Simulation summary

Within ωB97X-D3(BJ), the homogeneous gas reaction RhCl(PF3)2 + CH3 → Rh(PF3)2 + CH3Cl (abstraction route) is found to have a reaction entropy change ΔS at 298 K and a pressure of 1 bar of 14.9 J/(mol K) and a reaction zero-point energy change ΔE_ZPE of 15.0 kJ mol⁻¹. Within ωB97X-D3(BJ), the gas-phase reaction Ru(EtCp)(dmpd) + Si(NH2)4 → Ru(NHSi(NH2)3)(dmpd) + EtCpH (second reactant: a molecular model of an amino group; surface modeled: silicon nitride; EtCpH: 1-ethylcyclopentadiene, dmpd: 2,4-dimethylpentadienyl) (remark: the new group bends back onto the metal, which a surface may not allow) is found to have a reaction entropy change ΔS at 298 K and a pressure of 1 bar of 28.9 J/(mol K) and a reaction zero-point energy change ΔE_ZPE of -2.2 kJ mol⁻¹. the protolytic elimination of HCl from SiCl4 + CH3CH(CH3)OH to form SiCl3OCH(CH3)2 in the gas phase was studied in ωB97X-D3(BJ), where its reaction entropy change ΔS at 298 K and a pressure of 1 bar equals -17.3 J/(mol K) and its reaction zero-point energy change ΔE_ZPE equals -9.4 kJ mol⁻¹. Within ωB97X-D3(BJ), the gas-phase oxidative addition Rh(acac)(CO) + CH3OH → RhH(CH3O)(acac)(CO) (acac: acetylacetonate) (remark: a species has a lower, rearranged form) is found to have a reaction entropy change ΔS at 298 K and a pressure of 1 bar of -167.6 J/(mol K) and a reaction zero-point energy change ΔE_ZPE of -2.0 kJ mol⁻¹.